Computed values

Mg2 N4 Si1 Ti1 (space group Pmn2_1) by r2SCAN → spontaneous polarisation 120 μC/cm², switching barrier upper bound 105 meV/atom, polar well depth upper bound 105 meV/atom, ideal switching field upper bound 23.1 MV/cm, non-polar reference's energy above the crystal 105 meV/atom